First-principles data

r2SCAN+rVV10 run on (O2)Al2F8 [P21, monoclinic] finished: energy of formation = -2.62 eV/atom